Nb5Mo5Si6 (#1), neutral silicon-site vacancy (site 4 of 5), 32-atom cell, from the pure elements by PBEsol -> defect formation enthalpy ΔH_f 3.9 eV
Ca3Ir2Ge4(010) slab (#12), 8.6 Å film by PBEsol -> density of electronic states g(E) within roughly 0.2 eV on either side of the Fermi level 0.488 states/eV per atom
Ti3FeIr2 (P4/mmm) by PBEsol (remark: without LO-TO splitting) -> top zone-centre optical mode 323 cm⁻¹
In2Te5(II) (C2/c) by HSE12 -> calculated bandgap energy 1.2 eV
SrIr2Ge2 (#139), substitutional ruthenium on the iridium site, 1 in 10 by PET-OMAD-S (machine-learned potential) -> substitution energy 0.2 eV
Zr2BiO2 (I4/mmm), (101) surface, 10.6 Å film by r²SCAN -> γ_surf 1.3 J/m2
ordered Sr0.8Ca0.2S(100) slab (#139), 6.3 Å film by PBEsol -> γ_surf 1.0 J/m2
CaC4O4 (I41/amd), (110) surface, 9.7 Å film by PBEsol -> ionization potential 6.8 eV
Ti3VTe8 (#166) by r2SCAN+D3(BJ) -> a 7.467 Å, unit-cell parameter c 20.58 Å
NaMgSO4F (#15), neutral magnesium-on-sulfur antisite, 32-atom cell by r2SCAN+D3(BJ) -> calculated widest DOS gap near the Fermi level E_F 3.415 eV, calculated gap between the highest occupied and lowest unoccupied levels 0.846 eV
PtPdNi2(11-20) slab (#166), 6.6 Å film by MACE-MPA-0 (machine-learned potential) -> γ_surf 1.9 J/m2
VMo (#221) by r²SCAN -> density of electronic states g(E) within roughly 0.2 eV on either side of the Fermi level 0.678 states/eV per atom, Fermi-surface average of v_F 6.679 10⁵ m/s
NiAs-type PdTe(10-10) slab, 7.2 Å film by HSE06 (remark: doubtful) -> density of electronic states g(E) within roughly 0.2 eV on either side of the Fermi level 0.346 states/eV per atom
Mn6Fe3Co2Ni (Cm) by MACE-MPA-0 (machine-learned potential) -> heat of formation 0.0 eV per atom
GdAgSi(10-10) slab (#189), 18.1 Å film by r²SCAN (remark: doubtful: the k-mesh, or the interpolation on it, may be too coarse) -> work function 2.8 eV
ScTaO4(100) slab (#31), 7.8 Å film by r²SCAN -> ionization potential 7.7 eV
La2LuScO6(11-20) slab (#187), 3.8 Å film by HISS -> calculated bandgap energy 5.0 eV
LaPtGe2(001) slab (#63), 4.4 Å film by r²SCAN -> work function 4.0 eV
Ge2Si5C (Cm), Sn substituting for Si (site 4 of 5), 1 in 30 by r2SCAN+D3(BJ)-ATM+SOC (remark: doubtful: it includes the strain energy of another functional's geometry) -> substitution energy 0.2 eV
LiBC (P63/mmc), Cd substituting for B, 1 in 18 by PBEsol -> calculated gap between the highest occupied and lowest unoccupied levels 0.000 eV
IrSn2, (311)-oriented film, about 8 Å thick, with Pb for the outermost Sn by BEEF-vdW -> density of electronic states g(E) within roughly 0.2 eV on either side of the Fermi level 0.646 states/eV per atom
BaSrSi (Pnma), (100) surface, 8.4 Å film by PBEsol -> γ_surf 0.6 J/m2
Na2LiTlCl6 (#146) by HSE06 -> calculated widest DOS gap near the Fermi level E_F 3.916 eV, calculated gap between the highest occupied and lowest unoccupied levels 3.916 eV
Au3Ga2Al, (001) film, about 10 Å thick ({001} on the underlying tetragonal axes), with Cu for the outermost Au by HSE12 -> calculated bandgap energy 0.0 eV